Simulation summary

crystal  case  functional  remark  Ir 4f7/2 core-level binding energy relative to E_F (calibrated against one experimental peak) [eV]  iridium 4f7/2 core-electron binding energy shift (ΔCEBE) from the same level in the substrate [eV]
Ir(111)-(2×2) with 0.25 ML of O in fcc sites  surface Ir atom (bonded to O and 9 Ir, and to Br of the adsorbate; 1.1 Å below the adsorbate-free surface's top heavy atom) beside intact adsorbed SiBr4, coverage 0.98 per nm²  PBEsol ΔSCF on r2SCAN+rVV10 geometries  its lab check passed, but had no case like this; at best metastable, as a reacted form is lower  60.76  -0.05